DFT results

CaCu5-type Cu$_5$La by r²SCAN + Boltzmann transport (remark: this method missed its lab check; the phonons aren't converged) -> phonon-limited electrical resistivity along a at 295 K 32.9 μΩ·cm, electrical resistivity due to phonon scattering at 295 K, current along c 14.9 μΩ·cm, ρ$_{ph}$,avg at 295 K (average over directions) 23.5 μΩ·cm
Ag (silver) by r²SCAN + SOC + Boltzmann transport -> electron-phonon resistivity ρ$_e$-ph at T = 295 K 1.75 μΩ·cm, electron-phonon resistivity ρ$_e$-ph at T = 373 K 2.24 μΩ·cm, electron-phonon resistivity ρ$_e$-ph at T = 673 K 4.08 μΩ·cm
YPd2Si2 in I4/mmm by PBEsol + Boltzmann transport (remark: the same calculation in r2SCAN missed its lab check) -> phonon-limited electrical resistivity along a at 295 K 21.6 μΩ·cm, electrical resistivity due to phonon scattering at 295 K, current along c 8.96 μΩ·cm, ρ$_{ph}$,avg at 295 K (average over directions) 14.7 μΩ·cm
AgAuZn2 in Fm-3m by r²SCAN + SOC + Boltzmann transport (remark: the same calculation in r2SCAN missed its lab check) -> electron-phonon resistivity ρ$_e$-ph at T = 295 K 7.11 μΩ·cm, electron-phonon resistivity ρ$_e$-ph at T = 373 K 9.03 μΩ·cm, electron-phonon resistivity ρ$_e$-ph at T = 673 K 16.4 μΩ·cm
cubic Ag$_2$GeLi in Fm-3m by r²SCAN + SOC + Boltzmann transport (remark: the same calculation in r2SCAN missed its lab check; the phonons aren't converged) -> electron-phonon resistivity ρ$_e$-ph at T = 295 K 13.6 μΩ·cm, electron-phonon resistivity ρ$_e$-ph at T = 373 K 17.4 μΩ·cm, electron-phonon resistivity ρ$_e$-ph at T = 673 K 31.7 μΩ·cm
cubic NbRh$_3$ in Pm-3m by PBEsol + Boltzmann transport (remark: the same calculation in r2SCAN missed its lab check) -> electron-phonon resistivity ρ$_e$-ph at T = 295 K 8.01 μΩ·cm, electron-phonon resistivity ρ$_e$-ph at T = 373 K 10.4 μΩ·cm, electron-phonon resistivity ρ$_e$-ph at T = 673 K 19.3 μΩ·cm
cubic CRh$_3$Sc in Pm-3m by r²SCAN + Boltzmann transport with electron-phonon scattering (remark: this method missed its lab check; its Fermi surface is small, so slight doping could change this greatly) -> electron-phonon resistivity ρ$_e$-ph at T = 295 K 83.6 μΩ·cm, phonon-limited electron mean free path at 295 K, calculated as ρλ divided by the phonon-limited resistivity 20.7 nm
LaI in P63/mmc by PBEsol + Boltzmann transport with electron-phonon scattering (remark: the same calculation in r2SCAN missed its lab check; the structure isn't fully relaxed; without dispersion, so weakly bound layers or chains may lie too far apart) -> phonon-limited electrical resistivity along a at 295 K 20.1 μΩ·cm, electrical resistivity due to phonon scattering at 295 K, current along c 59.9 μΩ·cm, phonon-limited electrical resistivity at 295 K from the direction-averaged conductivity 25.8 μΩ·cm, phonon-limited electron mean free path at 295 K, calculated as ρλ divided by the phonon-limited resistivity 9.50 nm
ScGe in Cmcm, axes c < a < b by r²SCAN + Boltzmann transport with electron-phonon scattering (remark: this method missed its lab check) -> phonon-limited electrical resistivity along a at 295 K 61.4 μΩ·cm, phonon-limited electrical resistivity along b at 295 K 32.7 μΩ·cm, electrical resistivity due to phonon scattering at 295 K, current along c 11.0 μΩ·cm, phonon-limited electrical resistivity at 295 K from the direction-averaged conductivity 21.8 μΩ·cm, phonon-limited electron mean free path at 295 K, calculated as ρλ divided by the phonon-limited resistivity 7.97 nm
orthorhombic BNiTa in Cmcm, unit cell chosen so that c < a < b by r²SCAN + Boltzmann transport with electron-phonon scattering (remark: this method missed its lab check) -> phonon-limited electrical resistivity along a at 295 K 13.0 μΩ·cm, phonon-limited electrical resistivity along b at 295 K 67.3 μΩ·cm, electrical resistivity due to phonon scattering at 295 K, current along c 16.7 μΩ·cm, phonon-limited electrical resistivity at 295 K from the direction-averaged conductivity 19.8 μΩ·cm, phonon-limited electron mean free path at 295 K, calculated as ρλ divided by the phonon-limited resistivity 7.86 nm
LuNi4B in P6/mmm by PBEsol + Boltzmann transport (remark: the same calculation in r2SCAN missed its lab check) -> phonon-limited electrical resistivity along a at 295 K 26.3 μΩ·cm, electrical resistivity due to phonon scattering at 295 K, current along c 9.80 μΩ·cm, ρ$_{ph}$,avg at 295 K (average over directions) 16.8 μΩ·cm
cubic GeNi$_2$Zn in Fm-3m by RPBE + Boltzmann transport with electron-phonon scattering (remark: the same calculation in r2SCAN missed its lab check) -> electron-phonon resistivity ρ$_e$-ph at T = 295 K 31.0 μΩ·cm, phonon-limited electron mean free path at 295 K, calculated as ρλ divided by the phonon-limited resistivity 2.40 nm